Calculated properties

[r²SCAN+rVV10] As2Se2S (401) surface (space group No. 12): surface energy = 0.21 J/m²